According to r2SCAN+rVV10 with HSE06 band edges, the monoclinic ZrMo2O8 (20-1)/rhombohedral CdCl2 (0001) heterojunction has a valence-band edge of ZrMo2O8 above that of CdCl2 of -0.639 eV and a conduction-band edge of ZrMo2O8 above that of CdCl2 of -1.17 eV.